Simulation summary

[r²SCAN+rVV10] tetragonal Nb2Se (P4/nmm) (remark: metallic, and in good metals electrons carry most of the heat): bulk over shear modulus = 1.77, longitudinal sound speed = 4.34 km/s, transverse sound speed = 2.47 km/s, mean sound speed = 2.74 km/s, Debye temperature = 306 K, minimum lattice thermal conductivity = 0.72 W/(m K)
[r²SCAN] inverse spinel Zn2SnO4 (Imma): bulk over shear modulus = 2.51, longitudinal sound speed = 6.24 km/s, transverse sound speed = 3.19 km/s, mean sound speed = 3.57 km/s, Debye temperature = 470 K, minimum lattice thermal conductivity = 1.4 W/(m K)
[r²SCAN] orthorhombic LaPd (Pnma) (remark: metallic, and in good metals electrons carry most of the heat): bulk over shear modulus = 4.04, longitudinal sound speed = 3.47 km/s, transverse sound speed = 1.50 km/s, mean sound speed = 1.69 km/s, Debye temperature = 171 K, minimum lattice thermal conductivity = 0.41 W/(m K)
[r²SCAN+rVV10] tetragonal CrTiV2O10 (P-4m2): bulk over shear modulus = 1.79, longitudinal sound speed = 5.70 km/s, transverse sound speed = 3.23 km/s, mean sound speed = 3.59 km/s, Debye temperature = 459 K, minimum lattice thermal conductivity = 1.2 W/(m K)